First-principles data

PBEsol on rescaled r2SCAN geometries run on VC [Fm-3m], B interstitial, energetically preferred site, surrounded by 4 C and 4 V, B chemical potential from rhombohedral α-B (remark: not checked against measurements; run without spin, though r2SCAN would give the crystal moments) finished: dissolution energy neglecting zero-point vibrations = 1.59 eV
r2SCAN ΔSCF on r2SCAN+rVV10 geometries run on OH-terminated MgO(111) with a bridging OH density of 13.1 nm⁻², C atom (bonded to 3 H and In; one of 3 alike) of intact adsorbed InMe3, areal coverage of 1.09 per square nanometer (remark: its lab check passed, but had no case like this) finished: C 1s binding energy (referenced to the vacuum level of the adsorbate-free surface, calibrated to one measured line) = 286.90 eV
r2SCAN with half a core hole run on low-density amorphous InGaZnO4 (5.24 g/cm³), O atom (neighbours Ga at 1.84 Å (which has 4 O), Ga at 1.88 Å (3 O), In at 2.07 Å (5 O); 2.97 Å from the defect) at an O vacancy (charge 0; the missing O was bonded to 1 In, 1 Ga and 1 Zn; nearest metals Ga at 1.5 Å, Zn at 1.7 Å, In at 2.3 Å, Zn at 3.0 Å and Zn at 3.2 Å), broadening of 1 eV, energy axis shifted so the ZnO peak matches experiment (remark: not checked against measurements; a learned potential made the glass; the structure isn't a minimum in HSE06) finished: O K-edge absorption cross section at the 1st of 3 peaks = 0.95 Mb, absolute height of the 2nd of 3 peaks in the oxygen K-edge absorption spectrum = 1.35 Mb, O K-edge XAS peak height (absolute cross section, 3rd of 3 peaks) = 0.54 Mb
DFT (PBEsol) run on Ca-doped polar orthorhombic HfO2 (Pca2₁) with Ca on 6.25% of cation sites and charge-compensating vacancies on 3.12% of O sites, ε = +2% (biaxial), (001) film, Hf30Ca2O62 SQS supercell, uniform P reversal along the tetragonal-mediated path (remark: not checked against measurements) finished: activation barrier for ferroelectric switching = 49.1 meV per formula unit, E_reversed − E_initial (dopants fixed in place) = 29.9 meV per formula unit, spontaneous polarization Ps (half the switched charge along c) = 38.7 μC/cm2
DD-PBE0 on HSE06 geometries run on 4H-SiC, Mo interstitial, 4H polytype, charge +1, spin 1/2, about C3v symmetry, nucleus: Si with 4 C at 1.86 to 1.89 Å, 4.91 Å from the atom with the most spin, mean of 3 alike (remark: the isotropic part lacks core polarization) finished: ²⁹Si isotropic hf coupling (Axx + Ayy + Azz)/3 = -5.92 MHz, ²⁹Si anisotropic hyperfine parameter b (with A∥ = a + 2b) = -0.38 MHz
RPBE//r2SCAN+rVV10 run on α-cristobalite SiO2(101) slab with 4.9 single Si–OH groups per square nanometer of surface, reaction O-WF5* + H2Se → O-WF4(SeH)* + HF (co-reactant's ligand exchange; following O-H* + WF6 → O-WF5* + HF; the grafted W is bonded to one O of the surface), simulation box cross-sectional area: 1.63 nm2 (remark: r2SCAN+rVV10 missed its lab check on barriers; a higher saddle may lie on the way) finished: Ea (from the adsorbed state) = 1.27 eV, ΔETS (vs. separated reactants) = 1.31 eV, ΔE‡_rev (adsorbed products → TS) = 0.63 eV, largest energy rise from any state to any later state along the reaction coordinate, including product desorption = 1.31 eV
G0W0@ωB97X-D3(BJ)//ωB97X-D3(BJ) run on gaseous AlH3(NMe3), name: trihydrido(trimethylamine)aluminium (remark: not checked against measurements) finished: binding energy of occupied level 8, counted from the highest, with levels of like energy grouped = 17.8 eV, binding energy of occupied level 9, counted from the highest, with levels of like energy grouped = 21.0 eV, binding energy of occupied level 10, counted from the highest, with levels of like energy grouped = 24.1 eV, binding energy of occupied level 11, counted from the highest, with levels of like energy grouped = 30.0 eV
PW6B95-D3(BJ)//ωB97X-D3(BJ) run on reactant complex of the gas-phase ligand exchange Ni(acac)2 + SiCl4 → Ni(acac)Cl + SiCl3OC(CH3)(CHC(CH3)(O)), triplet; acac: acetylacetonate (remark: not checked against measurements; a ground state's spin is unsure) finished: enthalpy relative to the separated reactants at 298 K = -24.9 kJ/mol
B3LYP-D4/C-PCM run on first transition state in the aqueous cleavage of the Hf-O bond of Hf(OH)3-OZr(OH)3 (a cluster model of doped or mixed HfO2) by HF2⁻, 3 further explicit waters, etchant at 1 mol/L, a path on which the metal first binds the new group; at this point: Hf-F forms and H transfer finished: Hf–O_LG distance (LG: leaving group) = 2.197 Å, magnitude of the imaginary frequency ν‡ = 43 cm^-1, incipient Hf–F bond length = 3.027 Å, angle of the bond being formed to the leaving-group bond = 107 °
HSE06 on r2SCAN geometries run on amorphous Ga-Zn mixed oxide with a molar Ga-to-Zn ratio of 2:1, Ga atom (bonded to 4 O; 3.71 Å from the defect) at interstitial H (charge -1; as a hydroxyl; nearest metals Ga at 2.4 Å, Ga at 2.6 Å, Ga at 2.9 Å, Zn at 3.0 Å and Ga at 3.1 Å) (remark: such values missed their lab check; a learned potential made the glass; metals trap two of the electrons) finished: C_Q (e²qQ/h) of ⁷¹Ga = 21.2 MHz
r2SCAN ΔSCF run on amorphous In-Ga mixed oxide with a molar In-to-Ga ratio of 1:2, In atom (with a share of the trapped electrons; neighbours O at 2.13, 2.24, 2.27 and 2.44 Å; nearest metal In at 2.94 Å; 1.9 Å from the defect) at an O vacancy holding one H (charge -1; as H on metal; the missing O was bonded to 2 In and 1 Ga; nearest metals In at 1.9 Å, In at 1.9 Å, Ga at 1.9 Å, In at 3.3 Å and Ga at 3.5 Å) (remark: not checked against measurements; a learned potential made the glass; metals trap two of the electrons, and in HSE06 such forms are almost never as stable as charge +1; without the cell's charged background, about 0.2 eV higher per unit of positive charge) finished: In 3d binding energy relative to the average for indium in the defect-free film = -0.41 eV
PBEsol on HSE06 geometries run on α-Al2O3, La-C pair (La_Al–C_Al), charge +2, spin 1/2, about C1 symmetry, nucleus: O with 2 Al at 1.83 to 1.85 Å, 1 O at 2.08 Å and 1 La at 2.14 Å, with the most spin finished: isotropic ¹⁷O hyperfine constant A_iso = -63.7 MHz, uniaxial hyperfine constant b of the oxygen-17 nucleus (A∥ = a + 2b) = -68.6 MHz, ¹⁷O quadrupolar coupling constant CQ = -6.73 MHz, atomic spin population (Voronoi partitioning) = 0.418 electrons
optB88-vdW//rev-vdW-DF2 run on BF3(ads) on Rh(100) (remark: the same calculation in rev-vdW-DF2 missed its lab check on binding energies) finished: harmonic-oscillator adsorption free energy at 10 Pa, 200 °C = 0.75 eV, harmonic-oscillator adsorption free energy at 10 Pa, 300 °C = 0.95 eV, harmonic-oscillator adsorption free energy at 10 Pa, 400 °C = 1.15 eV
r2SCAN ΔSCF run on amorphous Ga-Zn mixed oxide with a molar Ga-to-Zn ratio of 5:1, Ga atom (with a share of the trapped electrons; neighbours O at 1.86, 1.90 and 1.94 Å; nearest metal Ga at 2.48 Å; 3.92 Å from the defect) at interstitial H (charge -1; as a hydroxyl; nearest metals Ga at 2.4 Å, Ga at 2.5 Å, Ga at 2.5 Å, Ga at 2.7 Å and Ga at 2.9 Å) (remark: not checked against measurements; a learned potential made the glass; metals trap two of the electrons; includes a lasting rearrangement of the glass; without the cell's charged background, about 0.2 eV higher per unit of positive charge) finished: Ga 2p binding energy relative to the average for gallium in the defect-free film = -0.17 eV
HSE06 hybrid DFT run on near-interface P–H complex (P on the Si site) in HfO2/Si(001), 0.4 Å deep in Si, interface 1, top HfO2/Si(001) interface (remark: one site in one model; the passivant doesn't stay bonded at the defect) finished: net magnetic moment (spin only) in charge state -1 = 1 μB, Hirshfeld spin on the main spin-bearing atom, P, q = -1 = 0.51 μB
HSE06 on r2SCAN geometries run on amorphous InGaZnO_x (In/Ga/Zn molar ratio 3/1/1), O atom (bonded to 4 In; 3.43 Å from the defect) at an O vacancy (charge +2; the missing O was bonded to 3 In; nearest metals In at 2.2 Å, In at 2.5 Å, In at 3.1 Å, Ga at 3.5 Å and In at 3.5 Å) (remark: such values missed their lab check; a learned potential made the glass) finished: ¹⁷O quadrupole coupling constant (C_Q) = -1.87 MHz
RPBE//r2SCAN+rVV10 run on (110) surface of silicon with every outermost atom terminated by a single hydrogen atom, etch step (*Si)Si(OH)3 + H2O(g) + NH3(g) → *SiH + NH3(g) + Si(OH)4(g) (H2O breaking the last Si-Si back bond, with NH3 as the proton's relay; once the site has reacted with 2 H2O), simulation box with 1.25 nm² in-plane area (remark: not checked against measurements) finished: combined adsorption energy E_ads of both molecules in the pre-reaction complex (negative if favourable) = -0.49 eV
optB86b-vdW on r2SCAN geometries run on IrO2 [P42/mnm], Rh on O's site (remark: not checked against measurements) finished: Rh impurity formation energy, referenced to bulk Rh and O2 = 6.40 eV
RPBE//rev-vdW-DF2 run on Hf(N(CH3)2)3(NH2)Cp adsorbed on Hf/N-terminated HfN(100) (remark: the same calculation in rev-vdW-DF2 missed its lab check) finished: formation energy relative to Hf(s), CH4(g), NH3(g) and H2(g) = 11.06 eV
LC-ωPBE-D3(BJ)/SMD//B3LYP-D4 run on acid hydrolysis of the Si–O bond in the SiO2 cluster model Si(OSiH3)(OH)2-OH by aqueous H3O⁺, 3 additional explicit water molecules, 1 M etchant, associative mechanism (remark: this method missed its lab check; probably too high, as the hydronium must stay beside the bond) finished: ΔG(separated reactants → reactant complex) at 25 °C = 29.7 kJ/mol, Gibbs free energy of the first transition state (Si-O bond formation and H transfer) relative to the separated reactants at 25 °C = 70.9 kJ/mol, Gibbs free energy change for forming the intermediate adduct from the separated reactants at 25 °C = 60.9 kJ/mol, Gibbs energy of the Si–O cleavage/H-transfer transition state TS2 at 25 °C relative to the reactants at infinite separation = 72.7 kJ/mol, Gibbs free energy of the product complex relative to the separated reactants at 25 °C = 31.2 kJ/mol
CCSD(T)//ωB97X-D3(BJ) run on gas-phase dissociation FeCpCl → FeCp + Cl (remark: not checked against measurements; a ground state's spin is unsure) finished: bond dissociation energy (BDE) at 0 K = 4.75 eV
ωB97M-V//r2SCAN+rVV10 run on hydroxylated wurtzite ZnO(0001) surface with a bridging OH density of 5.6 nm⁻², reaction OH* + tBuOH → OtBu* + H2O (surface group's replacement), slab model with a 1.08 nm² lateral cell (remark: not checked against measurements; the polar slab has an unscreened field; the product isn't quite the equation's) finished: reaction energy after desorption of the gaseous product, relative to the separated reactants = 0.06 eV, product-complex energy relative to the separated reactants (products adsorbed, not yet desorbed) = -1.23 eV, E_des of the gaseous product = 1.29 eV
r2SCAN+rVV10 run on amorphous Ta2O5 surface at a coverage of 4.7 OH per nm², C atom (in C2H6AlO; bonded to 2 H, C and Al) of the adsorbed product of the step O-AlEt2* + H2O → O-AlEt(OH)* + C2H6 (earlier: AlEt3 monomer binds at O-H and loses Et as C2H6), areal coverage of 0.79 per square nanometer (remark: one small patch, and a learned potential made the glass; the surface is metastable, as it has a lower form; the product may have lower forms) finished: bond length d(C-H) = 1.10 Å, length of the C–C bond = 1.53 Å, bond length d(C-Al) = 1.96 Å, perpendicular height above the outermost heavy atom of the adsorbate-free substrate = 0.5 Å
r2SCAN molecular dynamics run on rearranged form of bare monoclinic ZrO2(001), recoil ejection of Zr from the surface, kick along the outward normal to the Zr atom, which has 5 Zr-O bonds to the surface and lies 0.92 Å below the highest atom, 1.07 nm² cell at 0 K (remark: not checked against measurements; may be off, as the trajectory didn't conserve energy well; the free atom's calculated spin isn't the real one's; it passes close to another atom) finished: threshold recoil energy at which the Zr leaves as ZrO2 = 12.2 eV